DFT results

With r2SCAN+rVV10, we obtain for orthorhombic dicalcium germanide a crystallographic density Dx of 3.09 g/cm³, an energy above the convex hull of competing phases of -75 meV per atom and a cohesion energy of 3.57 eV atom⁻¹.
With HSE, we obtain for Al1 Ga7 La8 O24 (P-1, No. 2) a crystallographic density Dx of 7.15 g/cm³ and an energy above the convex hull of competing phases of 16 meV per atom.
Calculations on Hg1 Lu2 Rh1 (P4/mmm, No. 123) with r²SCAN yield a crystallographic density Dx of 12.83 g/cm³, an energy above the convex hull of competing phases of 4 meV per atom, a cohesion energy of 4.40 eV atom⁻¹ and a density of states at the Fermi energy of 0.58 per eV per atom.
With r2SCAN+rVV10, we obtain for Co1 Ga5 Ti1 (P4/mmm, No. 123) a crystallographic density Dx of 7.30 g/cm³, an energy above the convex hull of competing phases of -6 meV per atom, a cohesion energy of 3.91 eV atom⁻¹ and a density of states at the Fermi energy of 0.35 per eV per atom.
With r²SCAN, we obtain for Ni1 Sc3 Si2 (Pnma, No. 62) a crystallographic density Dx of 3.83 g/cm³, an energy above the convex hull of competing phases of 27 meV per atom, a cohesion energy of 5.14 eV atom⁻¹ and a density of states at the Fermi energy of 0.51 per eV per atom.
Calculations on Ag2 Al1 Sr2 (Fdd2, No. 43) with r²SCAN yield a crystallographic density Dx of 5.06 g/cm³, an energy above the convex hull of competing phases of 10 meV per atom, a cohesion energy of 2.87 eV atom⁻¹ and a density of states at the Fermi energy of 0.77 per eV per atom.
Calculations on Al1 As1 S1 Zn1 (R3m, No. 160) with r2SCAN+rVV10 yield a crystallographic density Dx of 3.93 g/cm³, an energy above the convex hull of competing phases of 4 meV per atom and a cohesion energy of 3.68 eV atom⁻¹.
With r²SCAN, we obtain for C1 Pt1 Ti3 (Cmcm, No. 63) a crystallographic density Dx of 8.25 g/cm³, an energy above the convex hull of competing phases of 34 meV per atom, a cohesion energy of 6.37 eV atom⁻¹ and a density of states at the Fermi energy of 0.49 per eV per atom.
Calculations on ThReB4 (Cmmm) with r2SCAN+rVV10 yield a crystallographic density Dx of 11.51 g/cm³, an energy above the convex hull of competing phases of -20 meV per atom, a cohesion energy of 7.19 eV atom⁻¹ and a density of states at the Fermi energy of 0.21 per eV per atom.
Calculations on Sr3 Zn1 (P4/mmm, No. 123) (no spin) with r2SCAN+rVV10 yield a crystallographic density Dx of 3.32 g/cm³, a cohesion energy of 1.96 eV atom⁻¹ and a density of states at the Fermi energy of 0.804 per eV per atom.
Experimentally, TiAl3 (I4/mmm) has a density of 3.36 g/cm³. With r²SCAN, we obtain for D022 titanium trialuminide (I4/mmm, No. 139) a crystallographic density Dx of 3.42 g/cm³, an energy above the convex hull of competing phases of 9 meV per atom, a cohesion energy of 4.30 eV atom⁻¹ and a density of states at the Fermi energy of 0.39 per eV per atom.
In the lab, NbTe2 (hexagonal) shows a density of 7.62 g/cm³. Calculations on 1T-niobium(IV) telluride with rev-vdW-DF2 yield a crystallographic density Dx of 7.27 g/cm³, an energy above the convex hull of competing phases of 41 meV per atom and a density of states at the Fermi energy of 0.73 per eV per atom.
Calculations on Al11 Mo1 O24 Se2 Sr8 (P1, No. 1) with r²SCAN yield a crystallographic density Dx of 3.33 g/cm³, an energy above the convex hull of competing phases of 68 meV per atom and a cohesion energy of 5.99 eV atom⁻¹.
Calculations on In1 Ir1 Zn1 (Pnma, No. 62) with r²SCAN yield a crystallographic density Dx of 12.38 g/cm³, an energy above the convex hull of competing phases of 75 meV per atom, a cohesion energy of 3.87 eV atom⁻¹ and a density of states at the Fermi energy of 0.37 per eV per atom.
Calculations on Al12 O24 Re1 Se2 Sr7 (Cm, No. 8) with r²SCAN yield a crystallographic density Dx of 3.46 g/cm³ and a cohesion energy of 6.01 eV atom⁻¹.
Calculations on AgCuHgSiS4 (Pc) with r²SCAN yield a crystallographic density Dx of 5.30 g/cm³, an energy above the convex hull of competing phases of 3 meV per atom and a cohesion energy of 3.41 eV atom⁻¹.